Compound & Symmetry & Case & Method & Remark & Result \\
\hline
low-density amorphous structure of InGaZnO4 at 4.75 grams per cubic centimetre & - & In atom (bonded to 5 O; 3.41 Å from the defect) at an O vacancy holding one H (charge +1; as H on metal; the missing O was bonded to 2 Ga and 1 Zn; nearest metals Zn at 2.0 Å, Ga at 2.5 Å, Ga at 3.3 Å, In at 3.6 Å and In at 3.7 Å) & HSE06 on r2SCAN geometries & such values missed their lab check, which had only other elements; a learned potential made the glass; includes a lasting rearrangement of the glass & ¹¹⁵In nuclear quadrupole coupling constant (C_Q) 268 MHz \\
β-Si3N4 & P63/m & C on Si's site next to P on Si's site, charge -1, C1 symmetry, local vibrational mode: the 4th highest of 5, in a phonon gap & DFT (r2SCAN) & - & fraction of the mode's kinetic energy on a nearby Si atom 0.19; fraction of the mode's kinetic energy on one N atom 1.54 Å from the defect P atom 0.17; fraction of the mode's kinetic energy on one N atom 1.68 Å from the defect P atom 0.17; KE(defect P)/KE(mode) 0.10; fraction of the mode's kinetic energy on one N atom 1.69 Å from the defect P atom 0.03; fraction of the mode's kinetic energy on one N atom 1.70 Å from the defect P atom 0.03 \\
Al in place of Hf paired with a vacancy of O at the 180° domain wall on (010) in polar orthorhombic (Pca21) Hf0.5Zr0.5O2 & - & with the tetragonal pattern reversed and the polar layers in register, which is locally Pbca, cations ordered in planes that alternate along c, charge +1, defect at (0, 0, 0) and (0.25, -0.25, 0.25) of the non-polar parent's cell, 3-fold O site, one defect per 53 Å² of wall, wall moving with oxygen crossing the cation plane & PBEsol on r2SCAN+rVV10 geometries & not checked against measurements; a lower path may be missing; uncorrected for its images' field, which can attract the wall & activation energy of the single wall step that crosses the defect, taken in the easier direction 0.786 eV; domain-wall step barrier through the defect, harder direction 0.928 eV; E_a for domain-wall motion past the defect (overall, easy direction) 0.972 eV; overall energy barrier for the domain wall to pass the defect, harder direction 0.972 eV \\
wet chemical oxidation of the Si-Si bond of SiH2(SiH3)-SiH3 (Si cluster model) with aqueous H2SO5 & - & +3 explicit H2O, [preassociated etchant] = 1 M, one-step oxidation & LC-ωPBE-D3(BJ)/SMD//B3LYP-D4 & this method missed its lab check; the change with temperature is unreliable & log₁₀(k_TST/s⁻¹) per bond (80 °C, [preassociated etchant] = 1 M) -11.3; log₁₀(k_TST/s⁻¹) per bond (130 °C, [preassociated etchant] = 1 M) -9.3 \\